Computed values

CPbSi [Cm] by r2SCAN (remark: doubtful: two programs disagree under PBEsol) => β of the conventional cell 110.4 °